Calculated properties

Task: estimate the DFT-r2SCAN result for CaIrLa2O6 in P2/c.
Answer: magnetic moment 0.00 μB per atom

Q: What does DFT-r2SCAN give for Co4Fe2GaSi in P4/mmm?
A: The magnetic moment is 1.38 μB per atom.

Q: What does DFT-HSE06 give for O8SiV6 in P6_3mc?
A: The magnetic moment is 0.00 μB per atom.

Task: estimate the DFT-r2SCAN result for KSr3AlTiRu2O12 in Fd-3m.
Answer: magnetic moment 0.00 μB per atom

Task: estimate the r2SCAN+U+rVV10 result for AsFeO6Y in P-1.
Answer: magnetic moment 0.00 μB per atom

Q: What does optB86b-vdW give for CoHf2Se6 in P-3m1?
A: The magnetic moment is 0.00 μB per atom.

Q: What does r2SCAN+rVV10 give for LaOPPt in C2/c?
A: The magnetic moment is 0.00 μB per atom.

Task: estimate the r2SCAN+rVV10 result for Cu3Sb in Fm-3m.
Answer: magnetic moment 0.00 μB per atom

Q: What does DFT-PBEsol give for C4GeMn8Pr4Si3 in Pm (remark: 4f moments left out; the magnetic order is undecided)?
A: The magnetic moment is 0.02 μB per atom.

Task: estimate the DFT-r2SCAN result for LiMo2N4V in Pnnm.
Answer: magnetic moment 0.00 μB per atom

Q: What does r2SCAN+rVV10 give for BiMnNi2 in P6_3/mmc?
A: The magnetic moment is 1.17 μB per atom.

Task: estimate the DFT-r2SCAN result for WRe2Os2C2 in P63/mmc.
Answer: magnetic moment 0.00 μB per atom

Q: What does r2SCAN+D4 give for As2Bi2Se3 in R-3m?
A: The magnetic moment is 0.00 μB per atom.

Task: estimate the DFT-r2SCAN result for Cu2AuGe in Pmn21.
Answer: magnetic moment 0.00 μB per atom

Task: estimate the DFT-r2SCAN result for Zr3Ti2Mn3 in R3m.
Answer: magnetic moment 0.11 μB per atom

Q: What does r2SCAN+rVV10 give for Hf2O6Sn in P-3m1?
A: The magnetic moment is 0.00 μB per atom.